crystal  case  functional  remark  result
an O vacancy in amorphous In-Ga-Zn oxide (In:Ga:Zn = 5:1:6)  mean over O sites bonded to 1 Ga + 2 Zn  r2SCAN  a learned potential made the glass; not checked against measurements  energy relative to the average O site (charge +2) 0.31 eV
magnesium oxide  N substituting for O, charge state +1, 2 unpaired electrons, free-carrier scattering neglected, defect concentration 1 × 10²⁰ cm⁻³  HSE06 (partly with r2SCAN force constants) + T-matrix and Boltzmann transport  the same calculation in r2SCAN missed its lab check on dopants that give free carriers; the defect's scattering is probably a little low; leaves out scattering by the defect's spin or reorientation  mean phonon-defect scattering rate from the force-constant change alone (2 THz) 3.0 ns⁻¹; mean phonon-defect scattering rate from the force-constant change alone (3 THz) 16 ns⁻¹; mean phonon-defect scattering rate from the force-constant change alone (4 THz) 48 ns⁻¹; mean phonon-defect scattering rate from the force-constant change alone (6 THz) 110 ns⁻¹; mean phonon-defect scattering rate from the force-constant change alone (8 THz) 140 ns⁻¹; mean phonon-defect scattering rate from the force-constant change alone (12 THz) 130 ns⁻¹